Calculated properties

Q: What does r²SCAN give for hydrogen interstitial in low-density a-InGaZnO₄ with a density of 5.53 g cm⁻³ (remark: a learned potential made the glass; the activation energy is too high, to judge by measurements)?
A: The SD across samples of the long-range migration barrier (from the deepest site), charge +1 is 0.09 eV.

Q: What does r²SCAN give for H interstitial in an amorphous In-Zn mixed oxide (In:Zn = 1:3 by moles of metal) (remark: a learned potential made the glass; the activation energy is too high, to judge by measurements)?
A: The SD across samples of the long-range migration barrier (from the deepest site), charge +1 is 0.18 eV.

Task: estimate the HSE06 result for V_O in amorphous In-Ga-Zn-O (In:Ga:Zn = 5:1:6 at. ratio) (remark: a learned potential made the glass; not checked against measurements).
Answer: SD across samples of the long-range migration barrier (from the deepest site), charge +2 0.19 eV

Task: estimate the HISS result for V_O in amorphous In-Ga-Zn-O (In:Ga:Zn = 4:2:3 at. ratio) (remark: a learned potential made the glass; not checked against measurements).
Answer: SD across samples of the long-range migration barrier (from the deepest site), charge +2 0.28 eV

Q: What does r²SCAN give for H_i defect in amorphous In-Ga-Zn oxide, cation ratio In:Ga:Zn = 4:1:1 (remark: a learned potential made the glass; the activation energy is too high, to judge by measurements)?
A: The SD across samples of the long-range migration barrier (from the deepest site), charge +1 is 0.15 eV.

Task: estimate the HSE06 result for V_O in amorphous In-Ga-Zn-O (In:Ga:Zn = 3:2:1 at. ratio) (remark: a learned potential made the glass; not checked against measurements).
Answer: SD across samples of the long-range migration barrier (from the deepest site), charge +2 0.16 eV

Q: What does r²SCAN give for V_O defect in amorphous Ga-Zn oxide, Ga/Zn = 1/5 (remark: a learned potential made the glass; not checked against measurements)?
A: The SD across samples of the long-range migration barrier (from the deepest site), charge +2 is 0.19 eV.

Task: estimate the DD-PBE0 result for an O vacancy in amorphous In-Ga-Zn oxide (In:Ga:Zn = 2:1:3) (remark: a learned potential made the glass; not checked against measurements).
Answer: SD across samples of the long-range migration barrier (from the deepest site), charge +2 0.27 eV